Simulation summary

[rSCAN] KAlSnO4 (P31c): mean atomic volume = 17.3 Å3/atom
[GW (G0W0@PBE)] zinc blende ZnO, -0.5% biaxial strain in the (111) plane: theoretical minimum direct band gap = 1.696 eV [expt.: unstrained ZnO (zinc blende, F-43m): band gap 3.27 eV]
[PET-OMat-S (machine-learned potential)] RhCo3 (P-6m2, #187), +1.2% uniaxial strain along [0001]: mean atomic volume = 11.9 Å3/atom
[PBEsol] Y3Al2InN6 (P31m, #157): Debye characteristic temperature from elastic data = 409.7 K
[PBEsol] PbCdZrTe4 (R3m, #160): density of states N(E) averaged over approximately EF ± 0.2 eV = 0.351 states/eV per atom
[PBEsol] NiClI, isolated sheet: highest spin moment of any atom = 1.265 μB
[LDA] MnCoPtNi (Pmmm, #47), +1.5% biaxial strain in the (001) plane: magnetic moment = 1.01 μ_B/atom
[MACE-MPA-0+D3(BJ) (machine-learned potential)] Bi4S3Te3 (R3m, #160): mean atomic volume = 29.6 Å3/atom
[PBE+SOC] mercuric sulfate (F-43m, #216), at 4 GPa: theoretical minimum direct band gap = 2.677 eV
[PBEsol] AlNbAs2Br2, sheet, -1.6% biaxial strain in its plane: energy relative to the unstrained structure = 3.237 meV/atom, average in-plane stress (tensile positive) = -0.790 N/m
[MACE-MPA-0 (machine-learned potential)] Pb2AsNbO6 (Pmm2, #25): ΔHf = -1.78 eV per atom
[PET-OMat-S+D3(BJ) (machine-learned potential)] HfPtS2Se2 (Pm, #6), +4.5% shear strain between [010] and [100]: lowest Γ-point phonon frequency excluding acoustic modes (imaginary reported as negative) = 62.80 cm⁻¹
[r2SCAN] Hf6FeTeS (P-6): mass density = 12.58 g cm⁻³, a-axis lattice constant = 7.537 angstrom, c = 3.452 angstrom, ⟨d⟩ from the Hf site to its 2 NNs = 2.624 angstrom
[GFN1-xTB (tight binding)] Ti5NbC3N3 (Cm): mean atomic volume = 9.0 Å3/atom
[GW (G0W0@PBE)] half-Heusler HfPtGe: theoretical minimum direct band gap = 1.924 eV
[PET-OMAD-S (machine-learned potential)] Li2TaNbO6 (P4/m, #83): bulk modulus = 150 GPa